Computed values

| Compound | Space group | Case | Theory | Surface energy per unit area [J m⁻²] |
|---|---|---|---|---|
| TiV2Mn | Immm | (010) surface, 12.4 Å film | PBEsol | 2.75 |